Simulation summary

[HSE06] rhombohedral NaScS2 [R-3m, no. 166], substitutional bromine on the sulfur site (BrS), site fraction 1/14: calculated largest energy gap near the Fermi level = 2.855 eV, calculated E_LUMO − E_HOMO = 0.000 eV
[HSE06] In4GaP4As [I-4m2]: calculated largest energy gap near the Fermi level = 1.214 eV, calculated E_LUMO − E_HOMO = 1.214 eV